formula  case  method  remark  result
clean W(110) surface  reaction Hf(OtBu)4 → Hf(OtBu)3* + OtBu* (Hf(OtBu)4 = tetrakis(tert-butoxo)hafnium) at a full inhibitor layer of acetic acid (bound by AcOH → C2H3O2* + ½ H2; 7.4 per nm²), 1.48 nm² surface unit cell, gas-phase pressure of 10 Pa  transition-state theory on optB88-vdW//r2SCAN+rVV10  not checked against measurements; a surface atom is drawn up, over an unknown barrier; from a constrained structure, not a true saddle; the final products' energy is unknown; the inhibitors move aside, over an unknown barrier; with estimated vibrations  log10 of the net rate per site in s⁻¹ at 150 °C, ignoring competing reactions -91.2; log10 of the net rate per site in s⁻¹ at 250 °C, ignoring competing reactions -75.1; log10 of the net rate per site in s⁻¹ at 350 °C, ignoring competing reactions -64.2
monoclinic HfO₂  Sc on the Hf site, best-case growth conditions for incorporation, μ_Sc = -8.01 eV and μ_Hf = -9.21 eV with the elemental standard states as zero  r2SCAN with HSE06 band edges + a polaron self-interaction correction  not checked against measurements  formation energy (charge 0, Fermi level at VBM) 1.67 eV
single Sb atom on unsupported graphene with a six-carbon hole (one ring) functionalized with H, one per rim atom on all 6 rim atoms  -  r2SCAN+rVV10  not checked against measurements; assumes that the spin changes freely  permeation barrier across the sheet, referenced to the landing site 1.57 eV
bare Ru(0001) surface  ordered monolayer of the phosphonic acid C8H19O3P (R-PO(OH)2 → RPO3* + H2, R = octyl), coverage 3.97 molecules nm⁻², 1 per surface cell  r2SCAN+rVV10 on rev-vdW-DF2 geometries  this kind of calculation missed its lab check; such changes were mostly too negative  ΔWF upon coating -1.07 eV
clean Cu(111) surface  reaction [C6H8]H* + RuO4 → [C6H8]ORuO2(OH)* at a full inhibitor layer of 1-hexyne (bound by BuCCH → C6H9* + ½ H2; 6.1 per nm²), surface cell area 1.48 nm²  optB88-vdW//r2SCAN+rVV10  not checked against measurements; an unconfirmed saddle; the adsorbed precursor is ionized, so this holds only at about one per cell  Ea from the adsorbed state 1.32 eV
one Cr atom on a free-standing InSe monolayer missing one Se atom from its upper face  transition state for permeation through the layer  r2SCAN+rVV10  -  distortion energy of the sheet 1.96 eV
gaseous Lu(OH)3  name: trihydroxolutetium  ωB97X-D3(BJ)  -  distance from the lutetium centre to a ligand oxygen atom 1.993 Å; θ_O-Lu-O 120 degrees
the gas-phase dissociative ionization e⁻ + Mo(NtBu)H → Mo(NtBu) + H⁺ + 2 e⁻  -  r2SCAN-D4//ωB97X-D3(BJ)  not checked against measurements; a ground state's spin is unsure  thermochemical threshold at 0 K 16.98 eV